DFT results

With PET-OMat-S (machine-learned potential), we obtain for the (0 1 0) ordered Zr₀.₅Ti₀.₅N surface (C2/m, No. 12) (14.0 Å film) a surface energy of 2.28 J m-2.
With GGA-PBE, we obtain for the (1 0 0) Al1 As1 Ga2 Sb2 surface (Imm2, No. 44) (8.6 Å film) a surface energy of 0.50 J m-2.
With DFT-LDA, we obtain for the (112̄0) Cr1 Se2 Ti1 surface (P3̄m1, No. 164) (7.1 Å film) (remark: doubtful: it includes the strain energy of another functional's geometry) a surface energy of 0.96 J m-2.
With GGA-PBEsol, we obtain for the (1 0 0) face of iron orthoniobate (FeNbO₄) (Cmmm, No. 65) (13.0 Å film) (remark: not the ground state) a surface energy of 0.99 J m-2.
Calculations on the (0 1 0) Mn1 Ni1 P1 surface (Pnma, No. 62) (3.4 Å film) with DFT-LDA yield a surface energy of 2.37 J m-2.
With PET-OMat-S (machine-learned potential), we obtain for the (010) surface of TaNbC2 (C2/m) (4.7 Å film) a surface energy of 2.97 J m-2.
With DFT-LDA, we obtain for the (0 0 1) rock-salt scandium mononitride surface (11.2 Å film) (remark: doubtful: it includes the strain energy of another functional's geometry) a surface energy of 1.52 J m-2.
Calculations on the (112̄0) Br1 K1 O3 surface (R3m, No. 160) (11.8 Å film) with PBEsol+D3 (remark: doubtful: it includes the strain energy of another functional's geometry) yield a surface energy of 0.37 J m-2.
Calculations on the (1 1 0) cristobalite-like germanium diselenide surface (I4̄2d, No. 122) (12.2 Å film) with PET-OMat-S (machine-learned potential) yield a surface energy of 0.39 J m-2.
Calculations on the (100) surface of Ti4CN (C2/m) (8.9 Å film) with DFT-LDA (remark: doubtful: it includes the strain energy of another functional's geometry) yield a surface energy of 2.46 J m-2.
With r2SCAN meta-GGA, we obtain for the (110) surface of Ti2Ag (I4/mmm) (8.1 Å film) a surface energy of 2.03 J m-2.
With PET-MAD-S 1.6 (machine-learned potential), we obtain for the (1 0 0) Ag2 Ge1 S3 surface (Cmc2₁, No. 36) (11.7 Å film) a surface energy of 0.17 J m-2.
With r2SCAN+SOC, we obtain for the (112̄0) H2 Pd2 Th1 surface (P6/mmm, No. 191) (9.2 Å film) (remark: doubtful: it includes the strain energy of another functional's geometry) a surface energy of 1.16 J m-2.
Calculations on the (110) surface of AgAlTe2 (I-42d) (6.6 Å film) with DFT-LDA yield a surface energy of 0.39 J m-2.
Calculations on the (112̄0) face of silver hydrogen fluoride (AgHF₂) (R3̄m, No. 166) (7.4 Å film) with DFT-LDA (remark: doubtful: it includes the strain energy of another functional's geometry) yield a surface energy of 0.30 J m-2.
Calculations on the (101̄0) C1 Hf1 N2 Ti2 surface (P3̄m1, No. 164) (10.6 Å film) with WC (remark: doubtful: it includes the strain energy of another functional's geometry) yield a surface energy of 3.36 J m-2.